First-principles data

Formula, Symmetry, System, Theory, Remark, Result
Ba₂LaAg₅S₆, "C2/m, #12", "S-site Te (Te_S) (next to 5 Ag), on 1 of 12 sublattice sites", PBEsol, doubtful: it relaxed to a cell whose proportions differ from the given one's by over 8%, substitution energy E_sub 0.6 eV
6H-BaFeO₃, -, "Fe-site Re (Re_Fe) (site 1 of 2), on 1 of 6 sublattice sites", PBEsol, -, DOS within ~0.4 eV of EF 0.309 states/eV per atom; spin polarisation in the vicinity of the Fermi level -82.45 %; total spin magnetic moment of the cell 11 μ_B; largest atomic spin magnetic moment 3.367 μ_B
V2W, C2/m, -, HSE06, -, DOS within ~0.4 eV of EF 0.829 states/eV per atom
TiCoAgAl, P4mm, "neutral Al-on-Ag antisite, 32-atom cell", AM05, -, DOS within ~0.4 eV of EF 0.882 states/eV per atom; total spin magnetic moment of the cell 0.001 μ_B; largest atomic spin magnetic moment 0.000 μ_B
Ga₃Al₂AsP₃Sb, "C2, #5", -, HSE06, -, average distance from P to its 4 nearest neighbors 2.393 Å; average distance from As to its 4 nearest neighbors 2.464 Å
ZrMn2B2, I4/mmm, "(100) surface, 8.4 Å film", PBEsol+DMFT, -, theoretical band gap 0.0 eV
stannite Ag₂CdGeSe₄, -, "(100) face, film 8.8 angstroms in thickness", LDA, -, valence band maximum below the vacuum level 5.6 eV
AgCu₂PS₄, "Pmn2₁, #31", "Ag-site Pb (Pb_Ag), on 1 of 4 sublattice sites", vdW-DF3-opt1, doubtful: it includes the strain energy of another functional's geometry, substitution energy E_sub 0.8 eV
Rh₃Ni₄, -, "(001) film, roughly 12 Å in thickness, corresponding to a {100} face of the cubic parent", HSE06, -, total magnetic moment per atom 1.0 μB/atom
BaNiO3, P63mc, "Ta substituting for Ni, 1 in 6", PBEsol, -, substitution energy E_sub -6.1 eV
SrIr2B2, Fddd, "C substituting for B, 1 in 12", PBEsol, -, substitution energy E_sub 1.5 eV
Ca₄MgTe₃S₂, "Imm2, #44", -, optB88-vdW, -, theoretical band gap 1.9 eV
Fe2Co3Pt3, Pmmm, "Cu substituting for Fe, 1 in 8", PBEsol, -, DOS within ~0.4 eV of EF 1.046 states/eV per atom; spin polarisation in the vicinity of the Fermi level -36.97 %; total spin magnetic moment of the cell 43.88 μ_B; largest atomic spin magnetic moment 2.877 μ_B
TiTa₂Mo₅, "I4/mmm, #139", -, HISS, -, DOS within ~0.4 eV of EF 0.731 states/eV per atom
TiNiGe half-Heusler, -, -, PBEsol+DMFT, -, largest paramagnetic-state d-shell local moment at long times 0.036 μ_B; highest instantaneous on-site magnetic moment of the d electrons 1.606 μ_B
LaPdGeP, "P4/nmm, #129", -, r2SCAN+SOC, doubtful: it includes the strain energy of another functional's geometry, formation energy -1.1 eV/atom
AgMnO₂, "C2/m, #12", "(100) face, film 10.7 angstroms in thickness", PBEsol, not the ground state, γ_surf 0.4 J m-2
Ge₁₃Si, "R3, #146", "neutral vacancy on the Ge sublattice (V_Ge) (site 2 of 5), 42-atom simulation cell, Si-rich chemical potentials", MACE-MPA-0 (machine-learned potential), -, defect formation enthalpy ΔHf 1.8 eV
Y₂Ge₃, "Immm, #71", "(001) face, film 12.5 angstroms in thickness", r2SCAN+SOC, -, γ_surf 1.8 J m-2
ZrRh₃Zn₂, "P3̄m1, #164", "neutral Zn antisite on the Zr site (Zn_Zr), 36 atoms per supercell", LDA, -, DOS within ~0.4 eV of EF 0.409 states/eV per atom
ScNbGe, "I4/mmm, #139", -, HSE06, -, DOS within ~0.4 eV of EF 0.679 states/eV per atom
GdAlO3 perovskite, Pnma, "(100) surface, 5.3 Å film", HSE12s, -, valence band maximum below the vacuum level 6.8 eV
Ag₂HgSeI₂, "Cmc2₁, #36", -, PET-OMat-S (machine-learned potential), -, formation energy -0.3 eV/atom
Sr₄In₂Au₆SnGe₇, "I4̄2m, #121", -, optPBE-vdW, -, atomic volume 24 Å³ per atom